DFT results

[r2SCAN+rVV10, from the optical spectrum] InNi4Sb (P-6m2, No. 187): free-carrier plasma frequency ω_p = 4.79 eV